First-principles data

Compound; Space group; Method; Density [g/cm³]; Energy above competing phases [meV/atom]; Cohesive energy [eV/atom]; States at Fermi level [per eV per atom]
La4TaN5; I4/m; r2SCAN; 8.19; 117; 6.17; 0.29